Computed values

| Formula | Symmetry | Case | Method | Largest displacement of a host atom [Å] |
|---|---|---|---|---|
| Hg<sub>2</sub>MgTe<sub>3</sub> | P3m1 | neutral tellurium vacancy (site 1 of 6), simulation box of 48 atoms | r2SCAN | 3.539 |